Calculated properties

- Hdmap adsorbed on Al/Cu-terminated θ-CuAl2(101), Hdmap: 1-dimethylamino-2-propanol: rev-vdW-DF2 ΔZPVE on adsorption 0.03 eV, net QTAIM charge on the adsorbate -0.25 e, work function shift on adsorption at 1 adsorbate per 1.41 nm² -1.32 eV, largest harmonic frequency of the adsorbed species 3040 cm^-1
- SiCl$_{3}$CH$_{3}$ on the Ni/Si-terminated NiSi(010) surface (b < a < c setting): rev-vdW-DF2 ΔZPVE on adsorption 0.01 eV, net QTAIM charge on the adsorbate -0.04 e, work function shift on adsorption at 1 adsorbate per 1.16 nm² -0.26 eV, largest harmonic frequency of the adsorbed species 3037 cm^-1
- PF3 adsorbed on Al-terminated NiAl(100): rev-vdW-DF2 ΔZPVE on adsorption -0.02 eV, net QTAIM charge on the adsorbate -1.85 e, work function shift on adsorption at 1 adsorbate per 1.0 nm² 0.37 eV, largest harmonic frequency of the adsorbed species 735 cm^-1
- adsorbed Mo(CO)₆ on the Mo–Si-terminated t-MoSi₂(110) surface (t = tetragonal): rev-vdW-DF2 ΔZPVE on adsorption -0.04 eV, net QTAIM charge on the adsorbate -1.05 e, work function shift on adsorption at 1 adsorbate per 1.61 nm² 0.53 eV, largest harmonic frequency of the adsorbed species 2030 cm^-1
- BHF2 adsorbed on Rh(100): rev-vdW-DF2 (remark: some starts fell apart, so it may be short-lived) ΔZPVE on adsorption 0.02 eV, net QTAIM charge on the adsorbate -0.02 e, work function shift on adsorption at 1 adsorbate per 1.16 nm² -0.19 eV, largest harmonic frequency of the adsorbed species 2628 cm^-1
- AlBr$_{3}$ adsorbed on Al-terminated D023-ZrAl$_{3}$(110): rev-vdW-DF2 ΔZPVE on adsorption 0 eV, net QTAIM charge on the adsorbate -1.28 e, work function shift on adsorption at 1 adsorbate per 1.47 nm² 0.31 eV, largest harmonic frequency of the adsorbed species 331 cm^-1
- SiHBr$_{3}$ on the Si-terminated ZrSi$_{2}$(021) surface (axes c < a < b): rev-vdW-DF2 ΔZPVE on adsorption -0.01 eV, net QTAIM charge on the adsorbate -0.08 e, work function shift on adsorption at 1 adsorbate per 0.92 nm² -0.16 eV, largest harmonic frequency of the adsorbed species 2116 cm^-1
- CH3Cl adsorbed on Al/Ru-terminated RuAl(110): rev-vdW-DF2 ΔZPVE on adsorption 0.02 eV, net QTAIM charge on the adsorbate 0.00 e, work function shift on adsorption at 1 adsorbate per 1.01 nm² -0.69 eV, largest harmonic frequency of the adsorbed species 3079 cm^-1